Computed values

polar orthorhombic HfO<sub>2</sub> (space group Pca2₁) ((101) thin film under -1% biaxial strain) was studied in r2SCAN+rVV10, where its mean Born dynamical charge of Hf equals 5.20 e and its mean Born dynamical charge of O equals -2.60 e.